Simulation summary

With DFT-PBEsol, we obtain for cubic GaIn3Mn8Fe4 in #221 a N(E) within ~0.4 eV of EF of 0.974 states/eV per atom, a degree of spin polarisation around EF of 14.95 % and a maximum site-projected spin moment of 2.695 μB. With MS1, we obtain for monoclinic PdOF3 in #12 a N(E) within ~0.2 eV of EF of 0.929 states/eV per atom. Calculations on Cs2RbTl3I6 in C2/m (-3.6% biaxial strain in the (001) plane) with DFT-HSE06 yield a d_max from Cs to its first coordination shell of 3.810 Å and a lattice strain perpendicular to the (001) planes of 4.324 %. With DFT-PBEsol, we obtain for trigonal silver thioaluminate in #156 (applied [1-100]–[0001] shear of +4.5%) (remark: doubtful) an effective mass of electrons of 0.38 m_e.